Calculated properties

LuCmSe3 (Cmcm); r2SCAN+rVV10; electrons per atom (filled shells, Se 4p) 4.6; band centre from the valence band top (filled shells, Se 4p) -2.53 eV
GaZn4Rh5 (P4/mmm, #123); r2SCAN; bulk modulus 200 GPa
TaYEu2O7 (Cmcm, #63); r2SCAN; electron mass (along a) 7.8 m_e; electron mass (along c) 13 m_e; electron mass (along b) 14 m_e
jamesonite (FePb4Sb6S14); r2SCAN; largest spin moment within a sphere 3.37 μB; mean spin splitting in the top 1 eV of filled states 0.003 eV; mean spin splitting in the bottom 1 eV of empty states 0.014 eV; best other order less best altermagnet 0.2 meV per magnetic atom